Calculated properties

monoclinic SiGeO₄ in P2/c, monoclinic by PET-OMat-S (machine-learned potential) => volume 9 Å³/atom
trigonal LaGa₂Ge₂ in P3̄m1, trigonal by PBEsol => formation energy -0.5 eV/atom
rhombohedral In₃AlSb₂As₂ in R3m, rhombohedral, +2.4% biaxial strain in the (0001) plane, other dimensions held by HSE06 => theoretical band gap 0.0 eV
rhombohedral La₂ScInO₆ in R3̄, rhombohedral by HSE06 => theoretical band gap 6.0 eV
tetragonal Sc₂HfSnC in P4/mmm, tetragonal by PBEsol => resistivity times mean free path, ρλ (in the basal plane) 15.90 10⁻¹⁶ Ω m², resistivity times mean free path, ρλ (along c) 15.59 10⁻¹⁶ Ω m², Poisson's ratio (Hill average) 0.213, longitudinal speed of sound in a polycrystal 5.710 km/s, transverse speed of sound in a polycrystal 3.448 km/s, elastic Debye temperature 434.4 K
orthorhombic YNi₄Sn in Cmmm, orthorhombic by PBEsol => formation energy -0.4 eV/atom
EuMg2Au in Cmcm by PBEsol+U => density of states within about 0.2 eV of the Fermi level 0.561 states/eV per atom, spin polarisation near the Fermi level 0.48 %, largest spin moment on one atom 6.769 μB
cubic calcium hexafluorotitanate in Fm3̄m, cubic, -1% uniaxial strain along [110] by LDA => energy relative to the unstrained cell 0.206 meV/atom, uniaxial stress, positive in tension -0.290 GPa
tetragonal Y₂NBi in P4/nmm, tetragonal by PET-OMAD-S (machine-learned potential) => elastic constant C44 20.61 GPa, Poisson's ratio (Hill average) 0.331
hexagonal ZrTiBSe in P6̄m2, hexagonal by PBEsol => volume 15 Å³/atom
γ-germanium(IV) nitride, +2% uniaxial strain along [001] by HSE06 => density 6.567 g/cm³, mean distance to the nearest neighbour 1.918 Å, shortest distance from Ge to its first shell of neighbours 1.894 Å, longest distance from Ge to its first shell of neighbours 2.013 Å, mean transverse strain -0.572 % [measured: unstrained Ge3N4 (γ, spinel, Fd-3m): density 6.57 g/cm³]
tetragonal manganese aluminum in P4/mmm, tetragonal, at 15 GPa by PBEsol => spin polarisation near the Fermi level -83.33 %, largest spin moment on one atom 1.749 μB [measured: MnAl (τ, P4/mmm) at ambient pressure: ordered moment 1.94 μB (for Mn)]
MgHfF6 in C2/m, on the lattice of MgTiF6 by PBEsol => theoretical smallest direct gap 7.697 eV
monoclinic CdZn₃TeSe₃ in Pm, monoclinic by HSE06 => density 5.388 g/cm³, mean distance to the nearest neighbour 2.522 Å, lattice constant a 5.915 Å, lattice constant b 4.186 Å, lattice constant c 8.379 Å, β of the conventional cell 90.19 °
PtCu2Al in P4/mmm by EAM (force field) (remark: doubtful: it relaxed to a cell whose proportions differ from the given one's by over 8%) => bulk modulus 126 GPa
orthorhombic titanium digermanide in Fddd, orthorhombic, on the lattice of TiSi2 by AM05 => theoretical band gap 0.0 eV [measured: unstrained TiGe2 (Fddd): band gap 0 eV (metallic, no gap)]
rhombohedral In₃Al₂P₄Sb in R3m, rhombohedral, +3% biaxial strain in the (0001) plane by HSE06 => theoretical smallest direct gap 0.307 eV, energy relative to the unstrained cell 19.20 meV/atom, mean in-plane stress, positive in tension 3.905 GPa
tetragonal Cs₂MoOI₅ in I4mm, tetragonal by r2SCAN (remark: not the ground state) => formation energy -1.4 eV/atom
rhombohedral MgBeZn₂Te₄ in R3m, rhombohedral, -2.4% biaxial strain in the (10-10) plane by HSE06 => lattice constant c 41.60 Å, density 5.070 g/cm³, mean distance to the nearest neighbour 2.562 Å, shortest distance from Te to its first shell of neighbours 2.400 Å, longest distance from Te to its first shell of neighbours 2.754 Å, strain normal to the (10-10) plane 1.948 %
YZrO2 in P4/mmm by MACE-MPA-0 (machine-learned potential) => volume 14 Å³/atom
trigonal MgZn₂Sb₂ in P3̄m1, trigonal by TM => theoretical band gap 0.0 eV
cubic ZrPtNi₄ in F4̄3m, cubic by HSE03 => Poisson's ratio (Hill average) 0.303, longitudinal speed of sound in a polycrystal 5.486 km/s, transverse speed of sound in a polycrystal 2.916 km/s, elastic Debye temperature 416.2 K
monoclinic strontium titanium oxide in P2₁/m, monoclinic, -1.5% uniaxial strain along [001] by PBEsol => theoretical band gap 4.0 eV [measured: unstrained SrTiO3 (Pm-3m): band gap 3.2 eV (bulk)]
tetragonal MgScNO in P4/mmm, tetragonal by r2SCAN => volume 11 Å³/atom